First-principles data

GeSi (space group No. 51), at a temperature of 300 K
functional: r2SCAN
κ$_{lat}$: 66 W/mK
isotopically pure lattice thermal conductivity: 77 W/mK
lattice thermal conductivity κ$_L$ for 100 nm grains: 20 W/mK
thermal diffusivity α (lattice only): 40 mm²/s
constant-volume heat capacity: 1.67 MJ/(m³ K)
anharmonic linewidth/frequency (heat-capacity-weighted, %): 0.35

Rh$_2$VGe (space group No. 139)
functional: PBEsol
λ$_{ep}$ (minority spin): 0.28
transport EPC parameter in the minority spin channel: 0.32

MgTi$_2$VO$_6$ (space group No. 146)
functional: r²SCAN+U
remark: without LO-TO splitting
highest optical phonon frequency at Γ: 713 1/cm

YGeF$_7$ (space group No. 14), at a temperature of 600 K
functional: r2SCAN
phonon frequency below which 50% of the heat is carried for a grain size of 100 nm: 56 1/cm
phonon frequency below which 90% of the heat is carried for a grain size of 100 nm: 266 1/cm

ZrRhSb (space group F-43m)
functional: r²SCAN+SOC
remark: The undoped crystal's own electrons and holes change the coefficient by 10 μV/K or more up to 10¹⁸ per cm³ at 900 K, and the second set's often at heavier doping and lower temperature too. Those values hang on the gap, and on giving electrons and holes the same relaxation time. HSE06 gives these bands a gap of 1.49 eV
undoped thermopower S at 600 K with relaxation time inversely proportional to the DOS: 842 μV/K
undoped thermopower S at 900 K with relaxation time inversely proportional to the DOS: 513 μV/K

Hf3ZrS8 (space group R-3m)
functional: r²SCAN+SOC
remark: The undoped crystal's own electrons and holes change the coefficient by 10 μV/K or more up to 10¹⁸ per cm³ at 900 K, and the second set's often at heavier doping and lower temperature too. Those values hang on the gap, and on giving electrons and holes the same relaxation time. r2SCAN usually makes a gap too narrow. HSE06 gives these bands a gap of 1.69 eV
undoped thermopower S at 600 K with relaxation time inversely proportional to the DOS: -543 μV/K
undoped thermopower S at 900 K with relaxation time inversely proportional to the DOS: -312 μV/K

Mg$_2$CoV$_2$O$_8$ (space group No. 64), at a temperature of 300 K
functional: r²SCAN+U
median phonon mean free path for heat conduction: 47 nm
median v$_g$ (heat carriers): 3.8 km s⁻¹
median lifetime of heat-carrying phonons: 12 ps

schafarzikite-type MgSb$_2$O$_4$
functional: r2SCAN
orientationally averaged static dielectric constant ε(0): 9.0
mean polar optical phonon energy: 56 meV
⟨ħω_ph⟩: 42 meV

Ni3OF5 (space group P1)
functional: r²SCAN+U
switching energy barrier ΔE (upper limit): 317 meV per atom
upper bound on the polar well depth: 167 meV per atom
upper limit of the intrinsic coercive field: 222 MV/cm
energy of the nonpolar reference structure relative to the polar phase: 167 meV per atom

Ba$_2$GeTe$_2$Se$_2$ (space group No. 11)
functional: r²SCAN+rVV10
average phonon frequency of the Ba atoms: 77 1/cm
average phonon frequency of the Ge atoms: 195 1/cm
average phonon frequency of the Te atoms: 82 1/cm
average phonon frequency of the Se atoms: 133 1/cm

PbV$_2$O$_6$ (space group No. 12), at a temperature of 300 K
functional: r²SCAN+rVV10
κ$_{lat}$: 2.3 W/mK
isotopically pure lattice thermal conductivity: 2.3 W/mK
lattice thermal conductivity κ$_L$ for 100 nm grains: 2.0 W/mK
thermal diffusivity α (lattice only): 1.0 mm²/s
constant-volume heat capacity: 2.26 MJ/(m³ K)
anharmonic linewidth/frequency (heat-capacity-weighted, %): 4.1

MgWO$_4$ (space group No. 13)
functional: r2SCAN
Fröhlich coupling constant α$_h$: 3.3
dimensionless Fröhlich coupling strength for conduction electrons: 3.1

Hg3SiS2F6 (space group P-3m1), electrons
functional: r²SCAN+SOC
absolute Seebeck coefficient S(T = 600 K) at doping level N = 1e+18 cm⁻³: -546 μV/K
absolute Seebeck coefficient S(T = 600 K) at doping level N = 1e+19 cm⁻³: -349 μV/K
absolute Seebeck coefficient S(T = 600 K) at doping level N = 1e+20 cm⁻³: -163 μV/K
absolute Seebeck coefficient S(T = 600 K) at doping level N = 1e+21 cm⁻³: -44 μV/K

FeAlF$_6$ (space group No. 148)
functional: r²SCAN+U
largest phonon frequency in the Brillouin zone: 743 1/cm
ω$_{LO}$,max at Γ: 743 1/cm
mean vibrational frequency: 341 1/cm
Debye temp. (from avg. phonon frequency): 655 K
largest phonon band gap: 31 1/cm
vibrational zero-point energy: 63.5 meV per atom

La2O (space group P4/mmm)
functional: r2SCAN
phonon contribution to the Helmholtz free energy (T = 50 K): 26 meV per atom
phonon contribution to the Helmholtz free energy (T = 100 K): 20 meV per atom
phonon contribution to the Helmholtz free energy (T = 200 K): -5 meV per atom
phonon contribution to the Helmholtz free energy (T = 298 K): -40 meV per atom
phonon contribution to the Helmholtz free energy (T = 600 K): -193 meV per atom
phonon contribution to the Helmholtz free energy (T = 1000 K): -455 meV per atom

Ba4Ga2O7 (space group P21/c)
functional: r2SCAN
rms atomic displacement of barium per Cartesian direction at 0 K: 0.040 angstrom
rms atomic displacement of gallium per Cartesian direction at 0 K: 0.038 angstrom
rms atomic displacement of oxygen per Cartesian direction at 0 K: 0.068 angstrom

monoclinic beta-MoO$_3$
functional: r2SCAN
phonon contribution to the Helmholtz free energy (T = 50 K): 76 meV per atom
phonon contribution to the Helmholtz free energy (T = 100 K): 74 meV per atom
phonon contribution to the Helmholtz free energy (T = 200 K): 65 meV per atom
phonon contribution to the Helmholtz free energy (T = 298 K): 50 meV per atom
phonon contribution to the Helmholtz free energy (T = 600 K): -33 meV per atom
phonon contribution to the Helmholtz free energy (T = 1000 K): -197 meV per atom

Ge3TeSe2 (space group P21/m), electrons
functional: r²SCAN+SOC
remark: The undoped crystal's own electrons and holes change the coefficient by 10 μV/K or more up to 10¹⁸ per cm³ at 300 K, up to 10¹⁹ at 600 K and up to 10²⁰ at 900 K, and the second set's often at heavier doping and lower temperature too. Those values hang on the gap, and on giving electrons and holes the same relaxation time. r2SCAN usually makes a gap too narrow. HSE06 gives these bands a gap of 0.42 eV
absolute Seebeck coefficient S(T = 900 K) at doping level N = 1e+18 cm⁻³: -123 μV/K
absolute Seebeck coefficient S(T = 900 K) at doping level N = 1e+19 cm⁻³: -169 μV/K
absolute Seebeck coefficient S(T = 900 K) at doping level N = 1e+20 cm⁻³: -206 μV/K
absolute Seebeck coefficient S(T = 900 K) at doping level N = 1e+21 cm⁻³: -118 μV/K

Hf$_2$Mn (space group No. 227)
functional: r2SCAN
rms atomic displacement of hafnium per Cartesian direction at 0 K: 0.031 angstrom
rms atomic displacement of manganese per Cartesian direction at 0 K: 0.042 angstrom

Mg$_2$HgTe$_3$ (space group No. 9)
functional: r2SCAN
powder SHG coefficient: 42.3 pm/V
max. d$_{SHG}$ (all polarizations parallel): 65.3 pm/V
nonlinear optical Miller delta δ$_M$: 0.242 pm/V

LaScS$_3$ (space group No. 62)
functional: r2SCAN
rms atomic displacement of lanthanum per Cartesian direction at 0 K: 0.039 angstrom
rms atomic displacement of scandium per Cartesian direction at 0 K: 0.046 angstrom
rms atomic displacement of sulfur per Cartesian direction at 0 K: 0.053 angstrom

Cs$_2$PaF$_7$ (space group No. 15)
functional: r2SCAN
average phonon frequency of the Cs atoms: 64 1/cm
average phonon frequency of the Pa atoms: 142 1/cm
average phonon frequency of the F atoms: 257 1/cm

CdZnTe$_2$ (space group No. 156)
functional: r²SCAN+rVV10
avg. on-site spring constant k of Cd: 87 N/m
avg. on-site spring constant k of Zn: 73 N/m
avg. on-site spring constant k of Te: 113 N/m

TaMnFeSn (space group No. 216)
functional: r2SCAN
remark: without LO-TO splitting
highest optical phonon frequency at Γ: 235 1/cm